Computed values

rev-vdW-DF2//r2SCAN+rVV10 gives the etch step *AuF + *F → AuF2(g) (the Au is an adatom, and takes F from the terrace) on Au(111) with 0.9 F per nm² on its terrace (1.16 nm² cell) (remark: not checked against measurements; its electronic state is in doubt; the open-shell product is less sure) an overall activation energy with desorption included, taken as the largest climb from any state to a later one of 2.44 eV.

r2SCAN+rVV10 on rescaled rev-vdW-DF2 geometries gives inward diffusion of H at the stepped Rh(211) surface (the most weakly bound atom of an adsorbed layer of 15.5 H atoms/nm² (11 per cell), with the others left on the surface, from its most stable site on the surface to that up to 2.15 Å deep) (remark: not checked against measurements; the slab may have a lower magnetic state) an Ea (overall, without ZPE) of 0.74 eV.

RPBE//r2SCAN+rVV10 predicts that the ligand transfer F* + Al(NMe2)3 → NMe2* + AlF(NMe2)2, which hands NMe2 to a top Li atom (originally bonded to 5 F) on LiF(100) surface (1.18 nm² cell) (remark: r2SCAN+rVV10 missed its lab check on barriers; a higher saddle may lie on the way; a lower path may exist; a surface atom is also pulled from its site; the product has a lower form; the saddle may be that of another motion) has an overall activation energy with desorption included, taken as the largest climb from any state to a later one of 2.37 eV.

r2SCAN+rVV10 on rescaled rev-vdW-DF2 geometries predicts that inward diffusion of F at the Si/Ti-terminated Ti5Si3(0001) surface (the most weakly bound atom of an adsorbed layer of 4.2 F atoms/nm² (2 per cell), with the others left on the surface, from its most stable site up to 2.15 Å deep to that 2.15 to 4.3 Å deep) (remark: not checked against measurements; the slab may have a lower magnetic state; run without spin, though it may be magnetic) has an Ea (overall, without ZPE) of 1.79 eV.

RPBE//r2SCAN+rVV10 gives the etch step *RuOCl2 + *Cl → RuOCl3(g) (the Ru is an adatom, and takes Cl from the terrace) on Ru(10-10) + 1.1 Cl nm⁻² (terrace) (0.92 nm² cell) (remark: not checked against measurements; its electronic state is in doubt; r2SCAN+rVV10's magnetism here may be an artefact; the open-shell product is less sure) an overall activation energy with desorption included, taken as the largest climb from any state to a later one of 5.79 eV.

r2SCAN+rVV10 on rescaled rev-vdW-DF2 geometries gives outward F diffusion at Cu(100) (1.7 F atoms/nm², from its most stable site 2.15 to 4.3 Å deep to that on the surface) (remark: not checked against measurements; a lower route may have been missed; the saddle leads to a state with a displaced host atom) an Ea (overall, without ZPE) of 0.05 eV.

r2SCAN+rVV10 predicts that the ligand transfer F* + HCOOH → HCOO* + HF, which hands HCOO to a top Hf atom (originally bonded to 6 F) on HfF4(100) surface (1.52 nm² cell) (remark: this method missed its lab check on barriers; the product has a lower form) has an overall activation energy with desorption included, taken as the largest climb from any state to a later one of 1.73 eV.

r2SCAN+rVV10 on rescaled rev-vdW-DF2 geometries predicts that H diffusion into the Si-terminated ZrSi2(021) surface (axes c < a < b, 1.6 H atoms/nm², from its most stable site up to 2.58 Å deep to that 2.58 to 5.16 Å deep) (remark: not checked against measurements) has an Ea (overall, without ZPE) of 0.54 eV.

RPBE//r2SCAN+rVV10 gives the etch step *In + *OH + HF(g) → *In-F + H2O(g) (HF turning OH into H2O, with its F going to In; once the site has reacted with 1 HF) on bare a-InGaZnO4 slab (1.16 nm² cell) (remark: not checked against measurements; a higher saddle may lie on the way; one patch of a glass that a learned potential made) an overall activation energy with desorption included, taken as the largest climb from any state to a later one of 0.27 eV.

rev-vdW-DF2//r2SCAN+rVV10 gives the ligand transfer F* + AlCl(CH3)2 → Cl* + AlF(CH3)2, which hands Cl to a top Zr atom (originally bonded to 6 F) on β-ZrF4(100) surface (1.54 nm² cell) (remark: r2SCAN+rVV10 missed its lab check on barriers; a higher saddle may lie on the way; a lower path may exist; a more strongly bound state lies off this path) an overall activation energy with desorption included, taken as the largest climb from any state to a later one of 1.44 eV.

HSE06-D3(BJ)//r2SCAN+rVV10 predicts that the reaction N-H* + Hf(NMe2)4 → N-Hf(NMe2)3* + HNMe2 (first ligand exchange) on amorphous Si3N4 with 4.3 NH2 and 4.3 NH per nm² (1.16 nm² cell) (remark: r2SCAN+rVV10 missed its lab check on barriers; its edge-sharing tetrahedra may be unusually reactive; one patch of a glass that a learned potential made; the path ends above the lowest product, and the step's own rise may be far lower) has an overall reaction barrier, maximum energy rise from any state to a subsequent state, including product desorption of 0.60 eV.

RPBE//r2SCAN+rVV10 gives the ligand transfer F* + NbCl5 → Cl* + NbFCl4, which hands Cl to a top Al atom (originally bonded to 6 F) on α-AlF3(01-12) at its sixfold site (1.92 nm² cell) (remark: r2SCAN+rVV10 missed its lab check on barriers; a higher saddle may lie on the way; a lower path may exist; a more strongly bound state lies off this path) an overall activation energy with desorption included, taken as the largest climb from any state to a later one of 1.07 eV.

HSE06-D3(BJ)//r2SCAN+rVV10 predicts that the ligand transfer F* + Zn(CH3)2 → CH3* + ZnF(CH3), which hands CH3 to a top Al atom (originally bonded to 2 O and 2 F) on amorphous Al2O3 with 7.2 F per nm² (1.11 nm² cell) (remark: r2SCAN+rVV10 missed its lab check on barriers; a more strongly bound state lies off this path; one patch of a glass that a learned potential made; the surface is metastable, as it has a lower form) has an overall activation energy with desorption included, taken as the largest climb from any state to a later one of 1.73 eV.

HSE06-D3(BJ)//r2SCAN+rVV10 predicts that the reaction O-SiH(NMe2)2* + OH → O-SiH(NMe2)(NMeCH2)* + H2O (hydrogen abstraction by a radical; following O-H* + SiH(NMe2)3 → O-SiH(NMe2)2* + HNMe2; the grafted Si is bonded to one O of the surface) on low-cristobalite SiO2(101) carrying 4.9 single (Q³) SiOH groups per 100 Å² (1.63 nm² cell) (remark: not checked against measurements; no saddle was found; the barrier from the intact adsorbed state is unknown) has an effective barrier with desorption included (largest climb from any state to a later one along the reaction path) of 0.74 eV.

r2SCAN+rVV10 on rescaled rev-vdW-DF2 geometries predicts that inward diffusion of N at the ferromagnetic Co(0001) surface (the most weakly bound atom of an adsorbed layer of 10.5 N atoms/nm² (5 per cell), with the others left on the surface, from its most stable site on the surface to that up to 2.15 Å deep) (remark: not checked against measurements; a lower route may have been missed) has an Ea (overall, without ZPE) of 1.03 eV.

r2SCAN+rVV10 predicts that the etch step *TaOCl + *Cl → TaOCl2(g) (the Ta is an adatom, and takes Cl from the terrace) on Ta(110) + 0.8 Cl nm⁻² (terrace) (1.23 nm² cell) (remark: not checked against measurements; a higher saddle may lie on the way; the open-shell product is less sure) has an overall activation energy with desorption included, taken as the largest climb from any state to a later one of 5.90 eV.